Calculated properties

We ran r2SCAN on In2Al4Ga2As5N3 (Pm) and found that its nearest-neighbor distance averaged over Ga atoms is 2.063 angstrom and its nearest-neighbor distance averaged over Al atoms is 1.955 angstrom.
When Al5GaAs3I3 (Cm, no. 8) is calculated with rVV10, the nearest-neighbor distance averaged over Ga atoms is 2.534 angstrom and the nearest-neighbor distance averaged over Al atoms is 2.524 angstrom.